Within r2SCAN molecular dynamics, one impact of a neutral 25 eV Ar atom on siloxane-bridged bare quartz SiO₂(0001) (α phase) (θ = 0° from the surface normal, impact parameter b = 1.66 Å (O, top layer) and 1.59 Å (O, depth 0.2 Å), T_slab = 0 K, depth = 0 at the topmost host atom, negative above) (remark: one trajectory, not a mean) is found to have a distance from the projectile to its nearest atom (at 35.6 fs) of 2.25 Å, a distance from the projectile to its nearest atom (at 44.5 fs) of 2.45 Å, a distance from the projectile to its nearest atom (at 91 fs) of 2.29 Å, a distance from the projectile to its nearest atom (at 222.3 fs) of 2.51 Å, a distance from the projectile to its nearest atom (at 348.3 fs) of 2.44 Å and a distance from the projectile to its nearest atom (at 516.3 fs) of 2.47 Å.